{"compound": "TiMoN", "space_group": "I41md", "method": "r2SCAN+rVV10", "density of states within about 0.2 eV of the Fermi level [states/eV per atom]": 0.691}